Simulation summary

At the HSE06 on r2SCAN geometries level, an O atom (bonded to 2 In and 1 Ga; 3.17 Å from the defect) at an O vacancy (charge 0; the missing O was bonded to 2 In, 1 Ga and 1 Zn; nearest metals In at 1.4 Å, Ga at 1.7 Å, In at 2.5 Å, Zn at 2.6 Å and In at 3.5 Å) in amorphous 10:1:1 indium-gallium-zinc oxide (remark: such values missed their lab check; a learned potential made the glass) shows an electric quadrupole coupling constant C_Q of the O-17 nucleus of -4.02 MHz.